amorphous SiO2 with a surface OH density of 4.1 nm⁻², C atom (in a molecule with no bond to the surface; bonded to H, 2 C and Ru; C-C 1.42 Å, C-Ru 2.22 Å; one of 6 alike) of intact adsorbed (benzene)(1,3-cyclohexadiene)ruthenium, adsorbate coverage of 0.69 per nm² / r2SCAN ΔSCF on r2SCAN+rVV10 geometries (remark: its lab check passed, but had no case like this; one small patch, and a learned potential made the glass; the surface is metastable, as it has a lower form) / C 1s BE (vs. E_vac of the adsorbate-free surface, one-point calibration to experiment) 290.15 eV